Calculated properties

Compound  Space group  System  Method  Result
Pt10 S1 Se15 Te4  P1  -  HSE06+D3(BJ)  electronic density of states near the Fermi level (within about 0.4 eV) 0.171 states/eV per atom
(101̄0) Al6 Mn1 Si2 surface  P6̄2m  5.9 Å film  HSE06  electronic density of states near the Fermi level (within about 0.2 eV) 0.266 states/eV per atom; maximum site-projected spin moment 2.607 μ_B
Cl6 Cs2 Mn1 Tl1  Fm3̄m  -  PBEsol  ΔHf -1.48 eV per atom
Fe4 Pt1 Re3  Fmm2  -  PBEsol+DMFT  maximum PM-phase persistent d-shell moment 0.407 μ_B; max. d-shell μ_inst 1.850 μ_B; m*/m_band 1.373
Al1 In5 P5 Sb1  P3m1  Ge_P center (site 2 of 5), 1 in 15  r2SCAN  substitution energy E_sub 1.35 eV
Ge3 Ti4 W1  C2/c  -  r2SCAN  length of lattice vector a 11.15 Å; lattice constant b 9.915 Å; lattice parameter c 5.110 Å
CsCl-type RhIn  Pm3̄m  Nb_Rh center, 1 in 16  MACE-MPA-0 (machine-learned potential)  substitution energy E_sub 1.69 eV
(110) Cu1 Nb1 Ru2 Ta2 surface  P4mm  4.3 Å film  PBEsol  surface energy per unit area 2.36 J m⁻²